Calculations on a Ba₂Mg₂ScBi₄(001) slab (C2/m) (7.2-Å-thick slab) with LDA yield a calculated bandgap energy of 0.00 eV. Calculations on Ti₃IrCo₂ (P4/mmm) with HSE06 yield a calculated bandgap energy of 0.00 eV. Calculations on ordered BaIrAl₀.₅In₃.₅ (P2/m) with HISS yield a calculated bandgap energy of 0.00 eV. In experiments on BaCuSF (P4/nmm), the band gap is 3.2 eV (298 K, bulk, undoped). With HSE06, we obtain for a (100) slab of barium copper sulfide fluoride (BaCuSF) (P4/nmm) (16.1-Å-thick slab) a calculated bandgap energy of 2.68 eV. In the lab, Tl2Te3 (C2/c) shows a band gap of 0.7 eV. With GLLB-SC, we obtain for dithallium tritelluride (Tl₂Te₃) (C2/c) a calculated bandgap energy of 1.34 eV. Calculations on a (111)-oriented slab of cerium(IV) oxide (CeO₂) (thickness: approx. 9 Å) with PBEsol yield a calculated bandgap energy of 1.93 eV. With r²SCAN, we obtain for Ca₂Bi₂O₇ (Imma) a calculated bandgap energy of 0.93 eV. Calculations on ordered In₀.₅Ga₁.₅Te₅ (Cm) with BEEF-vdW yield a calculated bandgap energy of 0.78 eV. With LDA, we obtain for an YAlN₂(010) slab (Pna2₁) (7.0-Å-thick slab) a calculated bandgap energy of 2.04 eV. With HSE06, we obtain for a ScZrRuIn(110) slab (P4mm) (4.5-Å-thick slab) a calculated bandgap energy of 0.00 eV. Calculations on VP4 (C2/m) with PBEsol+DMFT yield a calculated bandgap energy of 0.00 eV. With HSE06, we obtain for a full-Heusler CrCo₂Ge(110) slab (4.0-Å-thick slab) a calculated bandgap energy of 0.00 eV. With r²SCAN, we obtain for Hf₂WTiO₈ (Imm2) a calculated bandgap energy of 0.00 eV. With HSE12, we obtain for V2TiO5 (Cmcm) a calculated bandgap energy of 2.60 eV. Calculations on a (110) slab of indium(III) arsenate (InAsO₄) (I4₁/amd) (9.7-Å-thick slab) with PBEsol yield a calculated bandgap energy of 1.83 eV. Calculations on WPt3 (Pmmn) with optB86b-vdW yield a calculated bandgap energy of 0.00 eV.